Calculated properties

* (110) cubic CeHg surface [Pm3̄m, No. 221], 8.0 Å thin film: PBEsol total magnetic moment per atom 0.65 μ_B/atom
* (110) tetragonal Sc₃RhCo₂ surface [P4/mmm, No. 123], 8.8 Å thin film: vdW-DF total magnetic moment per atom 0.08 μ_B/atom
* Li3MnPt4Sn4 [P-43m]: HSE12s (remark: not the ground state) total magnetic moment per atom 0.35 μ_B/atom
* monoclinic sodium nickel dioxide [P2₁/c, No. 14]: PBEsol total magnetic moment per atom 0.25 μ_B/atom
* cubic cobalt metal [Fm3̄m, No. 225]: PBEsol+SOC total magnetic moment per atom 1.61 μ_B/atom [experiment: saturation moment per atom = 1.7 μB (close-packed cubic)]
* FeCo₂B, (010) slab, ~10 Å thick, outermost Co replaced by Ni: HSE06 total magnetic moment per atom 1.39 μ_B/atom
* Sc2Ni2Zn, (010) film, about 8 Å thick (on the ordered crystal's own axes), with Pt for the outermost Ni: HSE06 total magnetic moment per atom 0.08 μ_B/atom
* Mg₆MnGa₂, (101̄0) slab, thickness t ≈ 14 Å (ordered-cell indices), Al substitution at the outermost Ga sites: LDA total magnetic moment per atom 0.38 μ_B/atom
* monoclinic CrMnSe₄ [P2/m, No. 10], two-dimensional structure, 2L: optB86b-vdW total magnetic moment per atom 0.85 μ_B/atom
* monoclinic FePtNi₃ [Cm, No. 8]: PBEsol total magnetic moment per atom 0.96 μ_B/atom
* (100) tetragonal MnFeHfSi₂ surface [I4̄m2, No. 119], 3.7 Å thin film: PBEsol total magnetic moment per atom 0.60 μ_B/atom
* (110) cubic IrCoGe₂ surface [Fm3̄m, No. 225], 6.3 Å thin film: optB86b-vdW+SOC (remark: doubtful) total magnetic moment per atom 0.10 μ_B/atom
* MoRu₂Al, (110) slab, ~8 Å thick, outermost Ru replaced by Co: r2SCAN total magnetic moment per atom 0.28 μ_B/atom
* tetragonal HfMnAu₄ [P4/mmm, No. 123]: BLYP total magnetic moment per atom 0.66 μ_B/atom
* cubic MnAuCuAl [F4̄3m, No. 216]: AM05 total magnetic moment per atom 0.91 μ_B/atom
* (010) monoclinic NaMn₃O₆ surface [C2/m, No. 12], 16.9 Å thin film: r²SCAN+rVV10 total magnetic moment per atom 0.91 μ_B/atom
* trimanganese dinitride, (101) slab, ~11 Å thick, outermost Mn replaced by Co: HSE03 total magnetic moment per atom 1.69 μ_B/atom
* MnNi6Ga [P-6m2]: WC total magnetic moment per atom 0.61 μ_B/atom
* (101) tetragonal MnPd₄Al₅ surface [P4/mmm, No. 123], 11.8 Å thin film: r2SCAN total magnetic moment per atom 0.35 μ_B/atom
* KNaPuCl6 [Cm]: r2SCAN (remark: doubtful: the cell isn't fully relaxed) total magnetic moment per atom 0.44 μ_B/atom
* trigonal FeCoNi₂ [P3̄m1, No. 164]: r2SCAN total magnetic moment per atom 1.52 μ_B/atom
* NdIrInGa4 [P4/mmm]: mBEEF total magnetic moment per atom 0.47 μ_B/atom
* MgCoSn [P4/nmm]: PBEsol total magnetic moment per atom 0.05 μ_B/atom
* (001) orthorhombic Rb₂CoO₃ surface [Cmce, No. 64], 13.0 Å thin film: PBEsol (remark: not the ground state) total magnetic moment per atom 0.50 μ_B/atom
* trigonal Rb₂RhF₆ [P3̄m1, No. 164]: WC total magnetic moment per atom 0.11 μ_B/atom
* (112̄0) trigonal Co₃PdNi₂ surface [P3m1, No. 156], 6.3 Å thin film: r2SCAN total magnetic moment per atom 1.28 μ_B/atom
* MnFe3Ni2 [P4mm]: BEEF-vdW total magnetic moment per atom 2.10 μ_B/atom
* MgLa2IrO6 [P21/c], (010) surface, 11.2 Å film: HSE06 total magnetic moment per atom 0.10 μ_B/atom
* KCoCl3 [P63/mmc], (10-10) surface, 17.7 Å film: vdW-DF2 total magnetic moment per atom 0.60 μ_B/atom
* MgNi3F8 [R-3m], sheet, 1 layer: r²SCAN+rVV10 total magnetic moment per atom 0.50 μ_B/atom
* KGdS2 [R-3m], (11-20) surface, 4.0 Å film: HSE06 total magnetic moment per atom 1.75 μ_B/atom
* CoAgCu5 [R3m], (11-20) surface, 5.2 Å film: PBEsol total magnetic moment per atom 0.26 μ_B/atom